Simulation summary

- ReOF2 in Cc: r2SCAN maximum on-site magnetic moment 0.90 Bohr magnetons, saturation magnetization 0.00 T, energy change from FM to the most stable non-FM ordering -194 meV per magnetic atom
- orthorhombic tungsten diphosphide: r2SCAN+rVV10 net spin moment 0.00 μB/atom
- ZnAlSbTe in Pmm2: HSEsol calculated E$_{gap}$ 1.32 eV
- TlMoBr2Cl4 in C2: r2SCAN+U+rVV10 net spin moment 0.00 μB/atom
- CoMnS2 in R3m: r2SCAN net spin moment 0.00 μB/atom
- Fr$_{2}$RbMnO$_{4}$ in P2$_{1}$/m: r2SCAN+U energy cost of O$_{2}$ loss 5.91 eV per molecule, relative mass loss Δm/m$_{0}$ for the first O$_{2}$ release step 2.5 %
- Heusler Ba$_{2}$HgPb: HSE06 calculated E$_{gap}$ 0.08 eV
- TlCl in Pm-3m: DD-r2SCANH with spin-orbit coupling bandgap difference (lowest direct − fundamental, DD-r2SCANH) 0.32 eV
- BiCo$_{2}$F$_{9}$ in C2: r2SCAN+U V/N 13.7 Å³/atom
- Li5ZnSnSb in R3m: r2SCAN ion-clamped dielectric constant (r²SCAN) 15.65
- Tl$_{2}$Hg$_{2}$CdTe$_{4}$ in Cc: r2SCAN+rVV10 bulk elastic modulus 27 GPa
- MgNi11 in P4/mmm: r2SCAN V/N 10.9 Å³/atom